| formula | theory | RPBE molecular adsorption energy of H2 [eV] |
|---|---|---|
| (010)-oriented LTO lanthanum cuprate surface | RPBE | -0.12 |